First-principles data

Within LAK on r²SCAN geometries, InAs (F-43m) with Y on 3.12% of the In sites (5.6×10²⁰ cm⁻³) (periodic array of neutral dopants, at the undoped r2SCAN+rVV10 lattice, no spin-orbit coupling) (remark: not checked against measurements) is found to have a free carriers per dopant in the host bands of 0.00.